Calculated properties

Within r²SCAN, RbNa₂BO₃ (Pmmn) is found to have a rubidium electric field gradient (Vzz) of -8.90 ×10²¹ V/m², a quadrupole asymmetry parameter for rubidium of 0.02, an absolute value of the nuclear quadrupole coupling constant of rubidium of 28.7 MHz, a highest nuclear quadrupole resonance frequency of rubidium of 14.4 MHz, a sodium electric field gradient (Vzz) of 0.83 ×10²¹ V/m² and a quadrupole asymmetry parameter for sodium of 0.61.
Within r²SCAN+U, TaV2MoO6 (R3) is found to have a V-site μ_spin magnitude (incl. SOC) of 2.09 μ_B and a Mo-site μ_spin magnitude (incl. SOC) of 1.65 μ_B.